DFT results

Crystal, Symmetry, System, Functional, Result
Ti2AlC, "R-3m, #166", -, r2SCAN meta-GGA, "bulk resistivity × MFP, basal plane 12.79 10⁻¹⁶ Ω m²; c-axis resistivity–mean free path product 63.21 10⁻¹⁶ Ω m²"
LaLiAuAg, "R3m, #160", on the lattice of LaPdAuAg, r2SCAN meta-GGA, "bulk resistivity × MFP, basal plane 16.74 10⁻¹⁶ Ω m²"
TaCo2Cu, "P4/mmm, #123", -, r2SCAN meta-GGA, "bulk resistivity × MFP, basal plane 31.48 10⁻¹⁶ Ω m²; c-axis resistivity–mean free path product 38.30 10⁻¹⁶ Ω m²"
AuSb, I4/mmm, -, DFT (PBEsol), "bulk resistivity × MFP, basal plane 7.662 10⁻¹⁶ Ω m²; c-axis resistivity–mean free path product 6.161 10⁻¹⁶ Ω m²"
V2C, "R-3m, #166", -, GAM, "bulk resistivity × MFP, basal plane 11.04 10⁻¹⁶ Ω m²; c-axis resistivity–mean free path product 8.709 10⁻¹⁶ Ω m²"
VMoAs2, P-3m1, on the lattice of VMoP2, r2SCAN meta-GGA, "bulk resistivity × MFP, basal plane 14.78 10⁻¹⁶ Ω m²; c-axis resistivity–mean free path product 11.30 10⁻¹⁶ Ω m²"
Hf2NbSb, P4/mmm, -, r2SCAN meta-GGA, "bulk resistivity × MFP, basal plane 16.11 10⁻¹⁶ Ω m²; c-axis resistivity–mean free path product 11.88 10⁻¹⁶ Ω m²"
Pt2CuAl, "P4/mmm, #123", -, r2SCAN meta-GGA, "bulk resistivity × MFP, basal plane 23.77 10⁻¹⁶ Ω m²; c-axis resistivity–mean free path product 15.37 10⁻¹⁶ Ω m²"